Relaxed structures from a DFT study of the aqueous cleavage of the B-O bond of B(OH)F-OSi(OH)3 (a cluster model of borosilicate glass) by HF2⁻ with NH4⁺; 3 further explicit waters, its parts already together

They can include metastable forms and fragments. Learned potentials proposed many of the starting structures.

The reactants' complex (1 B, 3 F, 15 H, 1 N, 8 O and 1 Si atoms, singlet), relaxed in B3LYP-D4 in a continuum of water:
29
pbc="F F F"
O 0.278 1.349 1.894
Si -0.42 -0.108 2.072
O -0.236 -0.578 3.626
O -2.004 -0.045 1.727
O 0.338 -1.124 1.025
B 0.728 -2.413 0.861
O 1.312 -2.882 -0.258
F 0.536 -3.3 1.87
F 1.847 1.051 -1.702
F 1.354 -1.121 -2.216
N -0.472 2.323 -0.786
O -2.497 0.356 -0.887
O 2.717 1.343 0.858
O -1.322 -1.594 -2.318
H 1.229 1.382 1.581
H -0.671 -1.39 3.926
H -2.267 0.087 0.776
H 1.387 -2.208 -0.98
H 1.61 -0.014 -1.952
H 0.368 1.921 -1.246
H -0.291 2.358 0.23
H -1.29 1.693 -0.946
H -0.665 3.261 -1.15
H -2.116 -0.389 -1.429
H -3.401 0.494 -1.207
H 3.22 2.168 0.937
H 2.501 1.259 -0.098
H -1.415 -2.459 -1.89
H -0.354 -1.417 -2.317

The products' complex (1 B, 3 F, 15 H, 1 N, 8 O and 1 Si atoms, singlet), relaxed in B3LYP-D4 in a continuum of water:
29
pbc="F F F"
O -1.3 -1.616 2.187
Si -0.237 -1.948 1.013
O -0.862 -1.583 -0.458
O 1.138 -1.065 1.242
O 0.044 -3.553 1.187
B 2.064 -0.404 -2.307
O 0.879 -1.213 -2.417
F 2.63 -0.623 -1.013
F 3.032 -0.712 -3.283
F 1.774 0.996 -2.419
N -0.017 2.254 -0.58
O 0.684 1.544 2.08
O -2.393 0.71 -0.514
O -2.05 0.96 2.256
H -1.623 -0.675 2.273
H -0.225 -1.433 -1.217
H 1.712 -0.903 0.464
H 0.46 -1.146 -3.287
H 0.644 1.82 -1.246
H -0.103 3.253 -0.789
H 0.331 2.122 0.393
H 0.651 -3.99 0.572
H -0.946 1.789 -0.665
H 1.325 1.931 2.694
H 0.973 0.617 1.918
H -1.973 -0.18 -0.581
H -3.163 0.698 -1.101
H -2.307 1.018 1.31
H -1.142 1.333 2.289

An intermediate (1 B, 3 F, 15 H, 1 N, 8 O and 1 Si atoms, singlet), relaxed in B3LYP-D4 in a continuum of water:
29
pbc="F F F"
O -2.359 -2.22 1.158
Si -1.274 -0.986 1.209
O -1.088 -0.488 2.745
O 0.148 -1.632 0.699
O -1.751 0.26 0.297
B -1.634 0.795 -1.016
O -0.283 1.442 -1.248
F -2.603 1.797 -1.217
F 0.856 2.399 0.657
F -1.777 -0.194 -2.032
N 2.371 0.16 0.57
O 1.648 -0.044 -2.248
O 0.1 -2.274 -1.946
O -0.206 2.021 3.012
H -3.294 -2.015 1.312
H -0.777 0.451 2.882
H 0.176 -1.977 -0.228
H 0.419 0.864 -1.685
H 0.171 1.89 -0.401
H 3.213 0.068 1.144
H 2.599 0.082 -0.433
H 1.683 -0.588 0.788
H 1.905 1.087 0.722
H 1.928 0.166 -3.152
H 1.245 -0.943 -2.288
H -0.728 -1.832 -2.21
H 0.074 -3.163 -2.332
H -0.936 2.649 3.126
H 0.176 2.224 2.115

An intermediate (1 B, 3 F, 15 H, 1 N, 8 O and 1 Si atoms, singlet), relaxed in B3LYP-D4 in a continuum of water:
29
pbc="F F F"
O -0.11 -2.47 -2.786
Si -0.008 -1.061 -1.953
O 1.431 -0.385 -2.292
O -1.283 -0.148 -2.467
O -0.158 -1.218 -0.35
B -1.226 -1.626 0.548
O -1.743 -0.447 1.249
F -0.704 -2.566 1.488
F 2.187 1.57 -0.777
F -2.278 -2.277 -0.163
N 2.143 -0.392 1.124
O 0.106 1.062 2.548
O -1.922 1.681 -0.478
O 0.324 2.553 0.406
H 0.632 -3.091 -2.743
H 1.73 0.403 -1.756
H -1.36 0.05 -3.413
H -1.999 0.954 0.189
H -2.508 -0.67 1.8
H 1.72 0.044 1.959
H 1.402 -0.947 0.654
H 2.419 0.364 0.461
H 2.943 -0.977 1.381
H -0.619 0.484 2.189
H -0.226 1.44 3.377
H -0.558 2.26 -0.038
H -1.778 1.188 -1.315
H 1.138 2.141 -0.143
H 0.304 2.079 1.3

An intermediate (1 B, 3 F, 15 H, 1 N, 8 O and 1 Si atoms, singlet), relaxed in B3LYP-D4 in a continuum of water:
29
pbc="F F F"
O 0.032 -0.248 1.85
Si -1.191 -0.966 1.042
O -0.565 -2.317 0.33
O -2.315 -1.358 2.173
O -1.854 -0.087 -0.115
B -1.652 0.83 -1.205
O -0.315 1.442 -1.262
F -2.588 1.89 -1.109
F 0.346 3.122 0.249
F -1.884 0.14 -2.447
N 2.579 -0.315 0.687
O 1.678 -0.278 -1.961
O -0.206 -2.16 -2.424
O -0.227 2.234 2.7
H -0.106 0.669 2.232
H -0.178 -3.01 0.885
H -3.172 -1.697 1.873
H 0.425 0.834 -1.512
H 0.04 2.338 -0.438
H 3.113 -1.149 0.951
H 2.368 -0.334 -0.338
H 1.671 -0.293 1.207
H 3.128 0.521 0.914
H 2.203 -0.053 -2.744
H 1.092 -1.039 -2.222
H -0.892 -1.49 -2.604
H -0.332 -2.363 -1.47
H -1.14 2.47 2.929
H -0.057 2.668 1.829

An intermediate (1 B, 3 F, 15 H, 1 N, 8 O and 1 Si atoms, singlet), relaxed in B3LYP-D4 in a continuum of water:
29
pbc="F F F"
O 1.44 2.094 0.661
Si -0.152 2.066 0.907
O -0.603 3.063 2.114
O -1.069 2.521 -0.347
O -0.602 0.474 1.262
B 0.035 -0.466 2.33
O 0.916 -1.399 1.729
F -1.03 -1.124 2.962
F 0.663 0.423 3.235
F 2.595 -0.07 0.198
N 1.21 -0.899 -1.909
O -0.291 -2.769 -0.28
O -2.063 -0.774 -0.305
O -0.626 1.228 -2.674
H 1.944 1.23 0.462
H -0.135 2.996 2.96
H -0.921 2.086 -1.226
H 1.62 -0.945 1.195
H 0.562 -0.149 -2.217
H 0.662 -1.702 -1.55
H 1.785 -1.2 -2.701
H 1.823 -0.547 -1.122
H -1.265 -0.036 0.593
H -0.43 -3.717 -0.136
H 0.162 -2.416 0.532
H -1.566 -1.634 -0.362
H -2.92 -0.984 0.098
H -0.291 1.797 -3.385
H -1.451 0.852 -3.021
